DFT results

crystal  space group  system  method  atomic volume [Å^3/atom]
V3Cr2W7  Immm, No. 71  +1.2% (100) biaxial strain  HSE12s  14.4
ordered Ba1.5Ca0.5Mg  P4/mmm, No. 123  -  AM05  43.8
La3SbBiAs  C2/c  at 2 GPa  r2SCAN  32.9
SrMg2As2  P-3m1  -  PBEsol  24.6
MgV3N  Pm-3m, No. 221  -  r2SCAN  12.6
CdHg2ZnTe4  Pmm2, No. 25  -  mBEEF  33.2
SrZnSi2N4  I-4, No. 82  -  r2SCAN  11.8
Cd2HgMg2S5  R3m, No. 160  -  MACE-MPA-0 (machine-learned potential)  25.2
K2PdF3Br  Amm2, No. 38  -  vdW-DF-cx  20.2
HfPd5  Cmmm, No. 65  -  LDA  14.8
Hf2CrIn  Cmmm, No. 65  -  MS0  18.7
Co4PtNi  P6/mmm, No. 191  under 9 GPa  EAM (force field)  11.0
KMgPCl6  P312, No. 149  -  LDA  25.3
GaAl2As2Sb  I-4m2, No. 119  under 3 GPa  LDA  23.2
Nb3Al  P4/mmm  -  r2SCAN+rVV10  17.3
MgCd5S2Te4  P3m1  at 1.5 GPa  r2SCAN  30.5